Within PET-OMAD-S (machine-learned potential), BaAgIn2 [R3m, rhombohedral] is found to have a bulk modulus of 37 GPa.
W2IrNi [Pmm2, orthorhombic] was studied in GGA-PBEsol, where its bulk modulus equals 325 GPa.
Within PET-OMat-S (machine-learned potential), PtPdPb [C2/m] is found to have a bulk modulus of 112 GPa.
Within GGA-PBEsol, BaZn2Ni [R3m, rhombohedral] is found to have a bulk modulus of 54 GPa.
Within GGA-PBEsol, TaMo2N3 [R32, rhombohedral] is found to have a bulk modulus of 371 GPa.
Within DFT-LDA, CuCdInS3 [Cm, monoclinic] is found to have a bulk modulus of 81 GPa.
YZn3Ru2 [Cmmm, orthorhombic] was studied in HSE, where its bulk modulus equals 128 GPa.
Pb2SbI [R-3m, rhombohedral] was studied in PET-OMAD-S (machine-learned potential), where its bulk modulus equals 33 GPa.